DFT results

Calculations on bismuth on the indium site in antiperovskite InNTi₃ (1 in 8) with DFT (r2SCAN) (remark: doubtful: the moment doesn't fit the electron count, so bands are partly filled on this k-mesh) yield a cell spin magnetic moment of 1.436 μB and a largest local spin magnetic moment μ_spin of 0.521 μB. With r2SCAN+rVV10, we obtain for arsenic on the tellurium site in Cs₂Mn₃Te₄ (cesium manganese telluride) (Ibam) (1 in 16) (remark: not the ground state) a cell spin magnetic moment of 59 μB and a largest local spin magnetic moment μ_spin of 4.574 μB.